DFT results

According to HSE06, IrCu3 (space group Pmmm) has a DOS near E$_F$ (about ±0.2 eV) of 0.405 states/eV per atom, an average band velocity magnitude at E$_F$ of 7.068 10⁵ m/s, a Hill shear modulus of 48.26 GPa, a Young's modulus (Voigt–Reuss–Hill average) of 132.4 GPa, a Poisson's ratio (Hill) of 0.372 and a v$_L$ (polycrystal) of 4.345 km s⁻¹.
At the r2SCAN+SOC level, Ti2ZnGa3 (space group R-3m) shows a DOS near E$_F$ (about ±0.2 eV) of 0.563 states/eV per atom.